Simulation summary

We ran an optimally tuned hybrid with spin-orbit coupling on Ba4ZrO6 [R-3c] and found that its calculated VBM–CBM gap is 5.24 eV.